Computed values

When the reaction Ga(CH3)3(g) → Ga(CH3)2* + CH3* (dissociative adsorption; Ga(CH3)2 goes to the N atom and CH3 to the Ga atom) at two bonded surface atoms (bare Ga and bare N) on clean (10-10)-oriented GaN with a lone silicon atom in the closest of the like top-layer sites not bonded to the reaction site (1.32 nm² simulation cell) is calculated with r2SCAN+rVV10, the length of the new Ga-N bond in the product is 1.91 Å and the length of the new C-Ga bond in the product is 1.97 Å.